DFT results

Calculations on a W substitutional on Al (W_Al) in Al₄Sb₃As [P-43m] (an ordered alloy) with r2SCAN+rVV10 yield a distance from the W atom to its nearest neighbour, As (charge +1) of 2.50 Å, a displacement of the W atom from the lattice site (charge +1) of 0.08 Å, a distance from the W atom to its nearest neighbour, As (charge 0) of 2.51 Å and a displacement of the W atom from the lattice site (charge 0) of 0.28 Å.